{"formula": "rhombohedral CaGa2As2(10-14)/cubic SrTiO3(100) junction", "xc": "r2SCAN+rVV10", "work of separation [J/m²]": 1.19, "shortest distance across [Å]": 2.17, "interface dipole [eV]": 0.133}
{"formula": "cubic YSb(100)/cubic ScPdSb(100) junction", "xc": "r2SCAN+rVV10", "remark": "this method failed a lab check: work of separation", "work of separation [J/m²]": 2.01}
{"formula": "P4/nmm CaHBr(001) on P21/c SrNb2O6(010)", "xc": "r2SCAN+rVV10 with HSE06 band edges", "valence offset (film less substrate) [eV]": 0.391, "conduction offset (film less substrate) [eV]": 1.04}
{"formula": "I4/mmm Mn2Au(001) on R-3m MgAl2Se4(0001)", "xc": "r2SCAN+rVV10 with HSE06 band edges", "remark": "this method failed a lab check: a barrier's change between two metals on one substrate", "electron barrier [eV]": -0.242, "hole barrier [eV]": 2.20}